Simulation summary

Task: estimate the PBEsol result for a Fe₂Ni₅(110) slab (C2/c, monoclinic) (t_film = 8.0 Å).
Answer: work function 4.71 eV

Q: What does TASK give for an YPd₂Zn₄(100) slab (P4₂/mnm, tetragonal) (t_film = 11.0 Å)?
A: The work function is 3.71 eV.

Q: What does TASK give for a SrMg₂Y(110) slab (P4/mmm, tetragonal) (t_film = 13.9 Å)?
A: The work function is 2.95 eV.

Task: estimate the r²SCAN+SOC result for a NaZrS₂(112̄0) slab (R3̄m, rhombohedral) (t_film = 5.4 Å) (remark: doubtful).
Answer: work function 3.49 eV

Task: estimate the PBEsol result for a Ta₆Cr₅Mn(001) slab (Immm, orthorhombic) (t_film = 19.4 Å).
Answer: work function 4.78 eV

Q: What does r2SCAN give for a WCr₂(001) slab (I4/mmm, tetragonal) (t_film = 13.2 Å) (remark: doubtful)?
A: The work function is 3.88 eV.

Q: What does PBEsol give for a NpAsS(100) slab (P4/nmm, tetragonal) (t_film = 9.5 Å)?
A: The work function is 3.85 eV.

Q: What does MS1 give for a (110) film of Zr₃Ag₅ (approximately 7 Å thick)?
A: The work function is 4.08 eV.

Task: estimate the PBEsol result for a ZrTi₂Nb₆(100) slab (C2/m, monoclinic) (t_film = 9.6 Å).
Answer: work function 3.64 eV

Task: estimate the HSE12s result for a Sc₃Ru₃BP₂(101̄0) slab (P6̄2m, hexagonal) (t_film = 16.9 Å).
Answer: work function 3.55 eV

Task: estimate the r2SCAN result for a Sc₃CuAl₂(101) slab (P4/mmm, tetragonal) (t_film = 12.3 Å).
Answer: work function 3.52 eV

Q: What does PBEsol give for a (111) film of VRu₃ (approximately 9 Å thick, with Ni on the outermost Ru sites)?
A: The work function is 4.68 eV.

Q: What does r2SCAN give for a Sc₄GaC₂Sb(112̄0) slab (P6̄m2, hexagonal) (t_film = 5.0 Å)?
A: The work function is 3.49 eV.

Q: What does PBEsol give for a Hf₂Zr₃N₄(101̄0) slab (P3̄m1, trigonal) (t_film = 5.6 Å)?
A: The work function is 3.78 eV.

Task: estimate the HISS result for a Nb₅Mn(110) slab (P4/mmm, tetragonal) (t_film = 9.0 Å).
Answer: work function 4.63 eV

Task: estimate the r2SCAN result for a HfVGe(100) slab (P4/nmm, tetragonal) (t_film = 14.6 Å).
Answer: work function 4.16 eV

Task: estimate the mBEEF result for an YNi₂Cu₄(101) slab (I4/mmm, tetragonal) (t_film = 11.3 Å).
Answer: work function 4.58 eV

Q: What does PBEsol give for a VW₃Cr₄(110) slab (P4/mmm, tetragonal) (t_film = 4.2 Å)?
A: The work function is 4.74 eV.

Q: What does v2-sregTM give for a sheet of WV₃Se₈ (remark: doubtful)?
A: The work function is 5.58 eV.

Task: estimate the PBEsol result for the (11-20) surface of TaWMo4Al2 (R-3m) (6.6 Å film).
Answer: work function 4.75 eV

Q: What does r2SCAN give for I substituting for S (site 1 of 2) in a sheet of Mo2S2SeTe (1 in 12) (remark: doubtful)?
A: The work function is 3.69 eV.

Task: estimate the PBEsol result for a ScIrCoIn(110) slab (F4̄3m, cubic) (t_film = 6.7 Å).
Answer: work function 4.30 eV

Q: What does r2SCAN give for the (110) surface of Hf4FeGa (P4/mcc) (9.0 Å film)?
A: The work function is 3.24 eV.

Q: What does PBEsol give for the (111) surface of Sc6Sn2N (Fm-3m) (10.3 Å film)?
A: The work function is 3.83 eV.